First-principles data

[DFT (PBEsol)] RbAlBiH (No. 156): lowest Γ-point phonon frequency excluding acoustic modes (imaginary reported as negative) = 67.08 cm-1
[DFT (PBEsol)] Ni6IrCo (P4/mmm): V/N = 11 Å³ per atom
[hybrid DFT (HSE06)] monoclinic Ba₂BiTaO₆, ε = -4.5% along [010], all other strain components zero: average distance from each atom to its closest neighbor = 2.141 Å, minimum distance from Ta to its nearest neighbors = 1.966 Å, first-shell Ta bond distance (max.) = 1.996 Å
[BLYP] Pb3SSeTe (Imm2): mh* (harmonic average over directions) = 0.161 m₀
[r²SCAN+D3(BJ)] C₇H₁₀NO₅P (No. 2), external pressure of 2 GPa: average electron effective mass = 2.29 m₀
[DFT (PBEsol)] Ta₁₂FeOs₃ (No. 139): ΔEf = -0.2 eV per atom
[optPBE-vdW] PbCuF4 (C2/m): net magnetic moment μ = 0.2 μB/atom
[hybrid DFT (HSE06)] MgNbFeAl (F-43m): computed lowest direct band-gap energy E_dir = 1.652 eV